Task: estimate the PBEsol+DMFT result for the vanadium selenide V3Se2 (space group I4/mmm).
Answer: max. long-lived d moment (PM state) 0.191 μ_B, maximum instantaneous local moment of a d shell 1.895 μ_B and quasiparticle mass enhancement 1.289

Q: What does DFT-PBEsol give for the (001) surface of La-Zr-Cu compound LaZrCu (space group Cmcm) (7.4 Å film)?
A: The D(E) averaged from about 0.2 eV below to about 0.2 eV above E_F is 1.382 states/eV per atom.